First-principles data

Formula	System	Functional	Electron effective mass [m0]
Ga4N3Cl3	freestanding sheet, -2% uniaxial strain along a shortest lattice vector	DFT-LDA	0.39